First-principles data

We ran HSE06 on Re on Al's site in GaAl3P4 (P-43m) (an ordered alloy) and found that its Re–P nearest-neighbour bond length for charge -1 is 2.31 angstrom and its displacement of Re from the lattice site in charge state -1 is 0.06 angstrom.